DFT results

## lead niobium gallium antimonide (PbNb2GaSb2) [P-4m2], at the lattice parameters of GeNb2GaSb2
r2SCAN meta-GGA results
remark: without LO-TO splitting
highest optical phonon frequency at Γ: 255 1/cm

## magnesium zinc lead bromide (MgZnPb2Br8) [C2/m]
r²SCAN+D3(BJ) results
a-axis length: 12.55 Å
b lattice parameter: 7.984 Å
c-axis length: 9.441 Å
crystallographic density Dx: 5.171 g cm⁻³
mean NN distance: 2.725 Å
β (conventional cell): 129.1 degrees

## Ga3Al3P4As2 [P3m1]
HSE12 results
theoretical direct band gap: 2.737 eV

## hafnium tantalum nickel germanide (HfTaNi2Ge4) [P4mm]
DFT (PBEsol) results
cell volume per atom: 15.0 Å^3/atom

## Ca-Mg-Au compound CaMgAu2 [P4/mmm], +3.6% [100]/[001] shear strain
DFT (PBEsol) results
theoretical bandgap: 0.00 eV

## 2H-stannic sulfide, (0001) biaxial strain, ε = -3%
PET-MAD-S 1.6+D3(BJ) (machine-learned potential) results
cell volume per atom: 22.1 Å^3/atom

## W2NbC2Si [Cm]
r²SCAN+D3(BJ) results
formation enthalpy: 0.12 eV per atom

## Sr2OsO6 [P-3]
HSE06 hybrid DFT results
theoretical bandgap: 2.01 eV

## BaSbBiO6 [P312]
AM05 results
conduction-band effective mass: 0.49 mₑ

## CdLa2SiO6 [R-3]
HSE06 hybrid DFT results
theoretical bandgap: 5.51 eV

## Li-Ag compound Li3Ag [Cmmm]
r²SCAN+D3(BJ) results
DOS near EF (about ±0.2 eV): 0.365 states/eV per atom
Fermi velocity averaged over the Fermi surface: 7.858 10⁵ m/s

## MgCa3O4 [Cmmm]
PET-OMat-S (machine-learned potential) results
cell volume per atom: 13.1 Å^3/atom

## Ga4Se3S [P63mc]
SevenNet-0+D3(BJ) (machine-learned potential) results
Voigt–Reuss–Hill shear modulus: 14.08 GPa
VRH Young's modulus: 36.08 GPa
c11: 72.35 GPa
c12: 27.03 GPa
c13: 7.76 GPa
c33: 38.10 GPa

## gold aluminum selenide (AuAlSe2) [I-42d]
GW (G0W0@HSE06) results
theoretical direct band gap: 1.386 eV

## Zr-Zn-Ni compound ZrZnNi4 [F-43m], P = 2.5 GPa
PET-OMat-S (machine-learned potential) results
lowest Γ-point phonon frequency excluding acoustic modes (imaginary reported as negative): 93.34 1/cm

## CuPt-ordered In0.5Al0.5P, +2% [0001] uniaxial strain
WC results
theoretical direct band gap: 1.283 eV
experiment: In0.5Al0.5P (alloy, F-43m): smallest direct gap 2.61 eV (film, 6e+17 carriers per cm³, p-type cladding layer in laser structure, photoreflectance)